With r2SCAN+rVV10, we obtain for Ba-substituted perovskite SrTiO3 (4 Ba on Sr sites per 8 formula units) (one quasi-random cell, (110) film at -2% biaxial strain, space group Ama2) (remark: not checked against measurements; for one orientation of the dopants) a strain-induced energy change ΔE from the zero-stress state of 51.6 meV per formula unit and a mean in-plane stress (positive for tension) of -7.5 GPa. With PBEsol, we obtain for LaLuO3 perovskite (Pnma phase, (110) film biaxially strained by -2%) (remark: not checked against measurements) a strain-induced energy change ΔE from the zero-stress state of 22.5 meV per formula unit and a mean in-plane stress (positive for tension) of -3.4 GPa.